[r2SCAN on r2SCAN+rVV10 geometries] O(2×1)/Mo(110) with threefold-hollow adsorption at θ_O = 0.5, surface Mo atom (bonded to O and 10 Mo, and to O of the adsorbate; 1.0 Å below the adsorbate-free surface's top heavy atom) beside intact adsorbed benzaldehyde, coverage 0.89 per nm²: Bader atomic charge q(Mo) in the electronic ground state = 0.68 e, Bader charge on Mo in the core-hole state, including the charge of the hole = 0.23 e
[transition-state theory on rev-vdW-DF2//r2SCAN+rVV10 (no better than guessing on published processes)] clean Mo(110) vs. amorphous SiO₂ with 4.1 OH/nm², initial uptake of MoOCl4 after the inhibitor 3-hexyne (100 Pa; a layer with a one-molecule gap in each cell wherever it stays), precursor at 10 Pa (remark: this method missed its lab check on sticking probabilities; first steps on ideal surfaces, not a film's selectivity; one patch of a glass that a learned potential made; the slab has a lower form; this approach missed its lab check on selectivity; uptake on Mo(110) may be too high): log10 of the ratio of the uptake rate on Mo(110) to that on SiO₂ at 250 °C = 2.3, log10 of the ratio of the uptake rate on Mo(110) to that on SiO₂ at 400 °C = 2.9, log10 of the ratio of the uptake rate on Mo(110) to that on SiO₂ at 550 °C = 3.2
[DFT (PBEsol)] Hf-substituted anatase TiO₂ (4 Hf on Ti sites per 8 formula units), one quasi-random cell, stress-free, space group P21 (remark: not checked against measurements): ω_min of the optical phonons at Γ (24-atom cell, nonanalytic term excluded) = 40 cm-1, highest optic-mode wavenumber at the Brillouin-zone centre (cell of 24 atoms, LO–TO splitting omitted) = 856 cm-1
[r2SCAN ΔSCF] 4H-silicon carbide (space group P6₃mc), Siᵢ, 4H polytype, charge +2, atom: Si with 3 C at 1.86 Å and 6 Si at 2.30 to 2.36 Å, part of the defect (remark: such values missed their lab check; the frozen core may make Si's shifts 10 to 20% too large): Si 2p core-level binding energy shift relative to the average over Si sites in the perfect crystal = 0.86 eV, Si 2p BE shift due to initial-state effects, relative to the pristine bulk value averaged over Si sites = 1.07 eV, final-state contribution to the Si 2p core-level shift relative to the average over Si sites in the perfect crystal = -0.21 eV
[optB88-vdW//r2SCAN+rVV10] Ru(0001) surface covered by disordered RuO₂ with 3.8 OH/nm² (Ru native-oxide model), full inhibitor layer of butanethiol (bound by BuSH + OH* → C4H9S* + H2O), 1.57 nm² cell, 3.8 molecules per nm² (remark: r2SCAN+rVV10 missed its lab check on layers' densities and losses; its electronic state is in doubt; one patch of a glass that a learned potential made; sensitive to the site): mean energy of reaction per molecule = -1.31 eV, ΔE_rxn for re-adsorbing the most weakly bound molecule = -0.99 eV
[r2SCAN+rVV10] free-standing fluorite (Fm-3m) CeO₂(111) slab with 5 cation layers, with 1 × (O replaced by 2 F) on each face per 51 Å² cell (remark: not checked against measurements; the k-mesh can miss a band edge): ionisation energy I (mean of top and bottom faces) = 7.71 eV, electron affinity averaged over both surfaces = 5.62 eV, computed electronic band gap (counting any surface states) = 2.08 eV
[LAK on r2SCAN geometries] amorphous InGaZnO4 (cooled at 270 K/ps), Ga atom (bonded to 4 O; 3.73 Å from the defect) at an O vacancy (charge +2; the missing O was bonded to 1 Ga and 2 Zn; nearest metals Ga at 2.0 Å, Ga at 3.0 Å, Zn at 3.0 Å, Zn at 3.0 Å and Ga at 3.1 Å) (remark: such values missed their lab check; a learned potential made the glass; includes a lasting rearrangement of the glass): ⁷¹Ga quadrupolar coupling constant C_Q = -9.7 MHz
[rev-vdW-DF2] CF₃C(O)CC(CF₃)O* → CC(CF₃)O* + CF₃CO* on Ir(111) (remark: not checked against measurements): reaction energy for separately adsorbed reactants and products = -0.19 eV
[ωB97M-V//ωB97X-D3(BJ)] unimolecular decomposition SnCl(NH₂)₃⁻ → NH₂ + SnCl(NH₂)₂⁻ in vacuum (remark: not checked against measurements): dissociation energy (T = 0 K) = 1.13 eV
[HSE06 (relaxed in HSE06)] defect of charge +2 consisting of holes self-trapped as a peroxide in non-crystalline Ga₂O₃, on atoms within a few Å of an O site at the top of the valence band, originally bonded to Ga at 1.84 Å, Ga at 1.90 Å (remark: a learned potential made the glass; not checked against measurements, and a related check on crystals missed; one site in one model; includes a lasting rearrangement of the glass): effective electron–electron correlation energy U = -0.13 eV
[rev-vdW-DF2] the reaction Ru(C2H5)Cp(CO)2* + O* → Ru(cyclo[CCHCHCHCH])(C2H5)(CO)2* + OH* on Ru(0001) precovered with 7.5 O per nm², 1.59 nm² cell: C-H bond length in the transition state (breaking bond) = 1.29 Å, d_TS(H-O), forming bond = 1.42 Å, rigid-slab imaginary frequency at the first-order saddle point, given as a positive number = 1026 cm-1, q_Bader(ads) at the TS = -1.22 e, ZPE correction to the forward barrier = -0.17 eV
[ωB97X-D3(BJ)] gaseous CdO⁻, doublet, anion of: cadmium monoxide: Hirshfeld charge on Cd = -0.30 e, Hirshfeld charge on O = -0.70 e, spin population (Hirshfeld) of the cadmium atom = 0.36, spin population (Hirshfeld) of the oxygen atom = 0.64
[PBEsol on rescaled r2SCAN geometries] W (tungsten) (space group Pm-3n), Fᵢ, under 1 bar of F2, if no compound forms (remark: not checked against measurements): log₁₀ solubility of F (F/host atomic ratio) at 100 °C = -32.5, log₁₀ solubility of F (F/host atomic ratio) at 400 °C = -20.0, log₁₀ solubility of F (F/host atomic ratio) at 800 °C = -14.1
[HSE06 (relaxed in HSE06)] interstitial O in amorphous In-Zn oxide (In:Zn = 1:3), at a site where it rests at charge 0 as a peroxide ion, with O bonded to Zn at 2.06 Å, Zn at 2.06 Å, In at 2.40 Å, and O bonded to Zn at 1.96 Å, Zn at 2.16 Å, Zn at 2.24 Å, Fermi level at the conduction band minimum, against ½O2 (remark: a learned potential made the glass; not checked against measurements, and a related check on crystals missed; one site in one model; includes a lasting rearrangement of the glass): energy required to form the defect in charge state -2 = -0.61 eV
[hybrid DFT (HSE06)] ScPdGa (space group Pnma), r2SCAN structure, axes b < a < c: specific Sharvin conductance, (111) plane = 0.579 ×10¹⁵ S/m²
[HSE06 + one-dimensional multiphonon theory] monoclinic HfO2 (space group P21/c), Nb on Hf's site next to a vacancy of O, on the O site with 3 Hf neighbours at a mean 2.08 Å, net spin 1 μB at charge +2 and 0 μB at charge +1 (remark: a lower electronic state was found; other routes probably dominate; depends on where the coupling is taken; such values missed their lab check badly, and real capture can be far faster): electron capture cross-section σ_n at room temperature via direct multiphonon emission, defect charge q = +2 before capture = 5.5e-17 cm², electron capture cross-section σ_n at 150 K via direct multiphonon emission, defect charge q = +2 before capture = 1.5e-17 cm², electron capture cross-section σ_n at 450 K via direct multiphonon emission, defect charge q = +2 before capture = 2e-16 cm², C_n (300 K, direct multiphonon capture, defect charge q = +2 before capture) = 5.2e-10 cm³/s, thermal activation energy of σ_n near 300 K, electron capture at q = +2 = 0.07 eV